Crystal & Symmetry & System & Method & Remark & Result \\
\hline
Cs2 Cu2 Te4 Zr1 & C222 & -0.75% isotropic strain within the (001) plane & WC & - & elastic strain energy 0.664 meV atom⁻¹; average in-plane stress (tensile positive) -0.451 GPa \\
Cr4Al3 & I4/mmm & +0.8% biaxial strain in the (001) plane & r²SCAN & doubtful & V/N 13.6 Å³/atom \\
H6 Li1 Na2 Rh1 & P$\bar{3}$m1 & - & MACE-MPA-0 (machine-learned potential) & - & lowest Γ-point phonon frequency excluding acoustic modes (imaginary reported as negative) 47.55 cm⁻¹ \\
Ge1 Li2 Se4 Sr1 & I$\bar{4}$2m & at 2 GPa & LDA & - & effective mass of electrons 0.33 m_e \\